- MoGeSi (Cmmm): GGA-PBEsol (remark: without LO-TO splitting) highest phonon wavenumber at q = 0 (without LO–TO splitting) 388 cm-1